First-principles data

| formula | space group | method | heat of formation [eV per atom] |
|---|---|---|---|
| IrRu<sub>2</sub>V | No. 1 | DFT (r2SCAN) | -0.3 |
| Ir<sub>6</sub>Ta<sub>5</sub>Mg | No. 71 | DFT (r2SCAN) | -0.7 |
| FrI₆Tl₅ | C2/m, No. 12 | r²SCAN+rVV10 | -0.9 |
| V<sub>3</sub>La<sub>2</sub>Ge<sub>4</sub> | No. 14 | DFT (r2SCAN) | -0.6 |
| Al<sub>3</sub>Ga<sub>2</sub>Ba<sub>3</sub> | No. 194 | DFT (r2SCAN) | -0.4 |
| IrGd<sub>6</sub>Cl<sub>11</sub> | No. 12 | r²SCAN+rVV10 | -2.3 |
| Ru<sub>2</sub>TaHf | No. 225 | DFT (r2SCAN) | -0.6 |
| SnCa<sub>2</sub>S<sub>3</sub> | No. 71 | DFT (r2SCAN) | -1.7 |
| Pb<sub>3</sub>TeO<sub>6</sub> | No. 148 | DFT (r2SCAN) | -1.2 |
| Zn<sub>4</sub>MgSc<sub>3</sub> | No. 139 | DFT (r2SCAN) | -0.4 |
| BaTiP<sub>2</sub>O<sub>8</sub> | No. 164 | DFT (r2SCAN) | -3.0 |
| TaNb2W2 | Cmcm | DFT (r2SCAN) | 0.0 |
| CaTi<sub>3</sub>O<sub>13</sub>P<sub>3</sub> | No. 11 | r²SCAN+U | -3.0 |
| Fe | No. 227 | DFT (r2SCAN) | 0.1 |
| BaMgZn | P-62m | DFT (r2SCAN) | -0.1 |
| C14H8F16I2N2 | P-1 | r²SCAN+rVV10 | -0.8 |
| LaTe₃TlZn | Cmcm, No. 63 | r²SCAN+rVV10 | -1.0 |
| Al<sub>2</sub>AgLaSi | No. 44 | DFT (r2SCAN) | -0.5 |
| MgCeSi<sub>2</sub> | No. 141 | DFT (r2SCAN) | -0.6 |
| AuRu<sub>4</sub>Ti<sub>5</sub> | No. 123 | DFT (r2SCAN) | -0.7 |
| Ru<sub>4</sub>TaTi<sub>3</sub> | No. 47 | DFT (r2SCAN) | -0.7 |
| KPb2ScCl8 | P2/m | r²SCAN+rVV10 | -1.9 |
| SnPt<sub>4</sub>Sb<sub>3</sub> | No. 25 | DFT (r2SCAN) | -0.5 |
| Y3MgAg | Cmcm | DFT (r2SCAN) | -0.1 |
| Al<sub>3</sub>Pd<sub>2</sub>Ba<sub>4</sub> | No. 12 | DFT (r2SCAN) | -0.5 |
| CrSO<sub>4</sub>·3H<sub>2</sub>O | No. 9 | r²SCAN+U | -1.4 |
| ZrPd5P | P4/mmm | DFT (r2SCAN) | -0.7 |
| SnRhNiY | No. 216 | DFT (r2SCAN) | -0.6 |
| GaZnAu<sub>4</sub>Sc<sub>2</sub> | No. 166 | DFT (r2SCAN) | -0.6 |
| Au<sub>12</sub>Mg<sub>3</sub>Sc | No. 123 | DFT (r2SCAN) | -0.4 |
| Li2Ti3O7 | P21/m | DFT (r2SCAN) | -3.1 |
| BiSr₃Zn | C2/m, No. 12 | r²SCAN+rVV10 | -0.6 |